DFT results

Formula  Symmetry  System  Functional  Remark  Result
Ge  P43212  (001) surface, 8.9 Å film, hydrogen-capped  PBE  -  E<sub>vac</sub> − E<sub>VBM</sub> 5.1 eV
(010) RuNiSi<sub>2</sub> surface  Pmn2<sub>1</sub>  5.5 Å thick film  PBE  -  mean nearest-neighbour (NN) spacing 2.331 Å; z<sub>max</sub> − z<sub>min</sub> of the slab's atomic positions 4.514 Å; minimum atomic pair distance r<sub>min</sub> 2.306 Å
(11-20) PdTeSe surface  P3m1  5.8 Å thick film  PBE  -  work function 4.9 eV
TiNi<sub>5</sub>BSi<sub>2</sub>  Amm2  -  MACE-MPA-0 (machine-learned potential)  doubtful: the cell and its end members may not have kept one structure  energy relative to the composition-weighted average of Ti<sub>6</sub>BSi<sub>2</sub> and Ni<sub>6</sub>BSi<sub>2</sub> in their P-62m forms 51.73 meV atom⁻¹